PBEsol gives rhombohedral Nb2BiTaLi4O12 (R3) a theoretical density of 6.144 g/cm^3, a mean nearest-neighbour (NN) spacing of 1.950 angstrom, a unit-cell edge length a of 5.176 angstrom, a lattice parameter c of 27.80 angstrom, a mean bond length at the Ta site for 6-fold coordination of 1.992 angstrom and a mean bond length at the Bi site for 6-fold coordination of 2.107 angstrom.
PBEsol predicts that monoclinic CdBa3Ge4Si (Cm) has a theoretical density of 5.820 g/cm^3, a mean nearest-neighbour (NN) spacing of 2.819 angstrom, a unit-cell edge length a of 12.69 angstrom, a b-axis lattice constant of 4.412 angstrom, a lattice parameter c of 9.064 angstrom and a ∠(a, c) of the conventional cell of 108.6 degrees.
PBEsol gives monoclinic SnHfGe2O8 (P2/m) a theoretical density of 7.270 g/cm^3, a mean nearest-neighbour (NN) spacing of 1.932 angstrom, a unit-cell edge length a of 4.623 angstrom, a b-axis lattice constant of 3.052 angstrom, a lattice parameter c of 9.238 angstrom and a ∠(a, c) of the conventional cell of 91.04 degrees.
PBEsol predicts that triclinic ordered LiSbSe1.5S0.5 (P1) has a theoretical density of 4.984 g/cm^3, a mean nearest-neighbour (NN) spacing of 2.687 angstrom, a unit-cell edge length a of 5.554 angstrom, a b-axis lattice constant of 5.582 angstrom, a lattice parameter c of 6.886 angstrom and a mean bond length at the S site for 6-fold coordination of 2.766 angstrom.